Computed values

SiO2 (amorphous, surface OH: 4.1 nm⁻²), band of the skeletal bend at CH bonded to two C (mixed with the skeletal bend at C bonded to two C and Si; the 3rd highest in wavenumber of 3 such; one mode per cell) at the reacting site after the step O-H* + SiPh(OMe)3 → O-SiPh(OMe)2* + MeOH, cell area 1.5 nm² by DFT-PBEsol (remark: not checked against measurements; one small patch, and a learned potential made the glass; the product may have lower forms) => out-of-plane IR intensity per cell 0.7 km/mol
dimerized Si(100) slab (2×1 reconstruction, one terminal H per dimer atom), band of the C-H stretch of CH bonded to two C and Ru (5 modes per cell) at the reacting site after the step Si-H* + RuCp2 → Si-Ru(C5H5)* + CpH, cell area 1.2 nm² by r²SCAN+rVV10 (remark: not checked against measurements; this method's intensities are noisy on Si and Ge, and weak ones by twofold or more; the product may have lower forms) => out-of-plane IR intensity per cell 0.7 km/mol
pristine β-Si3N4(0001), band of the antisymmetric C-H stretch of CH3 bonded to N (mixed with the symmetric C-H stretch of CH3 bonded to C; the lower in wavenumber of 2 such; 2 modes per cell) at the reacting site after the step Hf(NEtMe)4 → Hf(NEtMe)3* + NEtMe*, cell area 1.5 nm² by r²SCAN+rVV10 (remark: not checked against measurements; the product may have lower forms) => out-of-plane IR intensity per cell 1.0 km/mol
(10-10) face of AlN whose topmost Al atoms each carry one NH2 and whose topmost N atoms each carry one H, band of the bend of NH bonded to Al and Hf (the lower in wavenumber of 2 such; one mode per cell) at the reacting site after the step N-H* + HfCl4 → N-HfCl3* + HCl, cell area 0.9 nm² by DFT-PBEsol (remark: not checked against measurements; the product may have lower forms; rough, from few k-points) => in-plane IR intensity per cell (x + y) 85 km/mol